Calculated properties

Within one-shot HSE06 on r2SCAN+rVV10 orbitals and geometries, brookite TiO$_2$(001) (Pbca, free-standing slab, 6 cation layers) (indexed in a 9.2 × 5.4 × 5.1 Å basis, double-sided H$_2$O adsorption, 5 per side per 50 Å² cell) (remark: not checked against measurements; these methods wrongly put other TiO2 phases below rutile) is found to have an energy relative to bulk rutile (P42/mnm) and isolated H$_2$O at 0 K of -112.6 meV per cation and an excess energy of the underlying bulk polymorph over bulk rutile (P42/mnm) of -42.7 meV per cation.